| Compound | Symmetry | System | Method | A_iso(¹³C) [MHz] | Dipolar ¹³C hyperfine coupling constant T (A∥ = a_iso + 2T) [MHz] | Site spin magnetisation (Voronoi-cell integration) [electrons] |
|---|---|---|---|---|---|---|
| 4H-SiC | - | native carbon interstitial adjacent to titanium substituting for silicon, 4H polytype, charge -1, spin 1/2, on the quasi-cubic site of Si, about Cs symmetry, nucleus: C with 4 Si at 1.83 to 1.90 Å, 2.61 Å from the atom with the most spin, mean of 2 alike | PBEsol on HSE06 geometries | 21.0 | 2.17 | 0.023 |
| C | Fd-3m | Be on C's site next to S on C's site, charge -1, spin 1/2, about Cs symmetry, nucleus: C with 4 C at 1.54 to 1.56 Å, 2.96 Å from the atom with the most spin | PBEsol on HSE06 geometries | 28.8 | 1.03 | 0.012 |